r²SCAN run on trigonal gallium molybdenum nitride GaMo3N5 (space group P31m, trigonal) finished: formation enthalpy = -0.45 eV atom⁻¹
HSE06 run on BeNiAlO4 (space group P21/c) finished: calculated E_gap = 2.44 eV
r²SCAN run on orthorhombic cerium manganese selenide CeMnSe3 (space group Pnma, orthorhombic) finished: volume per atom = 23.6 Å³ per atom
AFQMC on the volume (with the RPA's size correction) run on tetragonal francium potassium antimonide Fr2KSb (space group P4/nmm, tetragonal) finished: B0 (AFQMC) = 14 GPa, volume from auxiliary-field quantum Monte Carlo = 44.76 Å³ per atom, AFQMC volume correction = -0.9 %
an optimally tuned hybrid with spin-orbit coupling run on chalcopyrite copper gallium sulfide finished: calculated E_gap = 2.34 eV [lab value: band gap = 2.4 eV (chalcopyrite, 300 K)]
r²SCAN run on orthorhombic Ti2Mo3Al5 intermetallic (space group Cmmm, orthorhombic) finished: D_calc = 5.63 g/cm^3, decomposition energy (negative if stable) = 93 meV per atom, cohesive energy per atom = 4.71 eV atom⁻¹, electronic density of states at the Fermi level N(EF) = 0.69 per eV per atom
r²SCAN run on Ti5Mn4Al (space group P4/m) finished: D_calc = 5.70 g/cm^3, cohesive energy per atom = 4.18 eV atom⁻¹, electronic density of states at the Fermi level N(EF) = 0.676 per eV per atom
r²SCAN run on rhombohedral Cr2Mn2Al intermetallic (space group R-3m, rhombohedral) finished: shear modulus of elasticity = 74 GPa, modulus of elasticity in tension = 177 GPa